## α-cristobalite SiO2(101) surface with 2.4 OSi(CH3)3 and 2.4 OH groups per nm², Cl atom (bonded to Zr; accepting an H bond from O; one of 4 alike) of intact adsorbed ZrCl4, surface coverage 0.61 nm⁻²
r²SCAN ΔSCF on r²SCAN+rVV10 geometries results
remark: its lab check passed, but had no case like this; one of several forms of this termination
Cl 2p3/2 binding energy (referenced to the vacuum level of the adsorbate-free surface, calibrated to one measured line): 204.04 eV

## diamond cubic silicon, tin-vacancy complex, total magnetization (μB): 1 for q = +1, 2 for q = 0
hybrid DFT (HSE06) results
remark: it has rearranged away from the named sites; the spin is unsure; such barriers missed their lab check, and real ones can be far lower
hole capture barrier from Marcus theory (initial charge state 0): 0.21 eV

## D011 Al3Ni, (010) single crystal, transport along [001], fully diffuse surface scattering (p = 0)
r²SCAN + a Boltzmann size-effect model results
remark: not checked against measurements; its bulk resistivity comes from a calculation that missed its lab check
ρ(295 K) of a square wire, w = h = 5 nm: 40.6 uOhm cm
ρ(295 K) of a square wire, w = h = 10 nm: 28.1 uOhm cm
ρ(295 K) of a square wire, w = h = 20 nm: 21.5 uOhm cm

## organosilicate glass (SiCOH) with one methyl group to each Si (modelled as Si22C22O33H66), one H2O molecule, at one cell's lowest site, centred 1.33 Å from the nearest atom of the undisturbed glass, closest contact H to O 1.87 Å
rev-vdW-DF2 on r²SCAN+rVV10 geometries results
remark: not checked against measurements; the glass is a bond-switching model
dissolution energy (referenced to the free gas, negative if favorable): -0.51 eV

## cyclo-BBB adsorption structure on Mo(110)
RPBE//rev-vdW-DF2 results
remark: the same calculation in rev-vdW-DF2 missed its lab check
ΔE_form (ref. BH3(g) and H2(g)): -2.33 eV

## amorphous HfO2 with 6.7 OH per nm², C atom (in C4H10Al; bonded to 2 H, C and Al; one of 2 alike) of the adsorbed product of the step O-H* + AlEt3 → O-AlEt2* + C2H6, coverage 0.84 per nm²
r²SCAN on r²SCAN+rVV10 geometries results
remark: one small patch, and a learned potential made the glass; the product may have lower forms
ground-state q_Bader(C): -0.64 e
atoms-in-molecules (AIM) charge on C with the core vacancy present and its charge counted: -1.28 e
Bader electrons gained by the adsorbate upon core-hole creation (overestimates the charge transfer): 0.08
initial-state C 1s CLS range over like atoms (max − min): 0.32 eV

## β-gallium oxide, arsenic on the oxygen site, O site, CN = 3 (Ga), d_avg = 1.91 Å, M = 1 μB (q = +2), 0 μB (q = +1), metastable at q = +1
DD-r²SCAN results
remark: one charge is never the lowest (negative U)
trap level E_t − E_v (2+/1+): 2.90 eV
trap depth E_c − E_t (2+/1+): 2.64 eV

## gaseous PtF2⁺, quartet, cation of: platinum difluoride
r²SCAN-D4//ωB97X-D3(BJ) results
remark: the doublet is spin-contaminated, so the true gap may differ much
doublet–quartet electronic energy gap (E_D − E_Q): 0.12 eV